Formula	Symmetry	Case	Theory	Remark	Result
TiN	Fm$\bar{3}$m	lanthanum diffusion via vacancies, substitutional on the Ti site, paired with V_Ti	optB86b-vdW on r²SCAN geometries	not checked against measurements	solute-vacancy binding energy (positive if they attract) 0.22 eV
GaAs	F$\bar{4}$3m	Li_i at a (110) anti-phase boundary (APB), after lateral slip from the ideal stacking, q = +1, E − E$_{bulk}$, with E$_{bulk}$ at its most stable bulk site	r²SCAN (VASP)	not checked against measurements	site energy (1.0 Å from the fault's middle, beside 3 Ga and 1 As) 0.077 eV; site energy (1.0 Å from the fault's middle, beside 1 Ga and 3 As) 0.040 eV; site energy (3.0 Å from the fault's middle, beside 4 Ga and 6 As) 0.069 eV; site energy (3.0 Å from the fault's middle, beside 4 As) 0.121 eV; site energy (5.0 Å from the fault's middle, beside 4 As) -0.015 eV; site energy (5.0 Å from the fault's middle, beside 4 Ga and 6 As) 0.140 eV
amorphous In-Ga oxide (In:Ga = 1:5)	-	Ga atom (bonded to 4 O; 3.67 Å from the defect) at interstitial H (charge -1; as H on metal; nearest metals Ga at 1.5 Å, Ga at 2.6 Å, Ga at 2.7 Å, In at 2.8 Å and Ga at 3.1 Å)	r²SCAN	not checked against measurements; a learned potential made the glass; usually not the lowest form at this charge; includes a lasting rearrangement of the glass; without the cell's charged background, about 0.2 eV higher per unit of positive charge; with the core hole its sign may differ	initial-state Ga 1s binding-energy shift (relative to its element's mean in the defect-free film) -0.28 eV; initial-state Ga 1s binding-energy shift (relative to the same atom without the defect) 0.03 eV
amorphous indium gallium oxide with an atomic In:Ga ratio of 1:1	-	In atom (bonded to 6 O; 2.99 Å from the defect) at interstitial H (charge -1; as H on metal; nearest metals Ga at 1.5 Å, Ga at 1.7 Å, Ga at 2.9 Å, In at 3.0 Å and In at 3.3 Å)	LAK on r²SCAN geometries	such values missed their lab check, which had only other elements; a learned potential made the glass; usually not the lowest form at this charge	quadrupole coupling C_Q of ¹¹⁵In -226 MHz
zinc-blende ZnS	-	iron interstitial	DD-RSH-CAM	a lower state may be missing; this method missed its lab check on levels	zero phonon line (hole capture at charge +1) 2.63 eV; relaxation energy (hole capture at charge +1) 0.49 eV; mean phonon energy (hole capture at charge +1) 34 meV; lower bound on the Huang Rhys factor (hole capture at charge +1) 14.4; classical barrier to nonradiative capture (hole capture at charge +1) 2.32 eV; emission peak if radiative (hole capture at charge +1) 2.14 eV
amorphous In-Ga-Zn oxide (In:Ga:Zn = 3:1:1)	-	O atom (bonded to 3 In; to 3 In and 1 Ga without the defect; 1.97 Å from the defect) at an O vacancy (charge +2; the missing O was bonded to 2 In and 1 Ga; nearest metals Ga at 2.1 Å, In at 2.2 Å, In at 2.3 Å, In at 3.2 Å and Zn at 3.3 Å)	r²SCAN	not checked against measurements; a learned potential made the glass; includes a lasting rearrangement of the glass; without the cell's charged background, about 0.2 eV higher per unit of positive charge; with the core hole its sign may differ	initial-state O 1s binding-energy shift (relative to its element's mean in the defect-free film) -0.11 eV; initial-state O 1s binding-energy shift (relative to the same atom without the defect) -0.12 eV
reaction MoO2(acac)2* → MoO(acac)2* + O* on Mo(110) precovered with 1.1 acac per nm²	-	1.75 nm² cell, acac: acetylacetonate	RPBE//rev-vdW-DF2	the saddle has no imaginary mode on a rigid slab; the search may have missed a lower arrangement of the layer	energy of the transition state relative to the gas-phase reactant -1.87 eV
hydroxylated α-cristobalite SiO$_{2}$(101) (single silanols, 4.9 OH/nm²)	-	band of the O-H stretch of weakly hydrogen-bonded OH bonded to Si (the higher in wavenumber of 2 such; 2 modes per cell) at the reacting site before the step Zr-O-H* + HfCl4 → Zr-O-HfCl3* + HCl (earlier: ZrCl4 binds at O-H and loses Cl as HCl, then H2O replaces the grafted group's Cl with OH, releasing HCl (three times)), 1.6 nm² supercell	GGA-PBEsol	not checked against measurements	infrared intensity (per cell, field normal to the surface) 13 km/mol